DFT results

With PBEsol ΔSCF on r2SCAN+rVV10 geometries, we obtain for a surface Ta atom (bonded to 10 Ta, and to Cl and Al of the adsorbate; 0.1 Å above the adsorbate-free surface's top heavy atom; one of 2 alike) beside the adsorbed product of the step AlCl3 → AlCl2* + Cl* on pristine Ta(110) (coverage 0.81 per nm²) (remark: its lab check passed, but had no case like this; the product may have lower forms) a core-level Ta 4f7/2 binding energy (from the Fermi level, calibrated to one measured line) of 22.06 eV and a core-level Ta 4f7/2 binding-energy shift (relative to the substrate's own line) of 0.50 eV.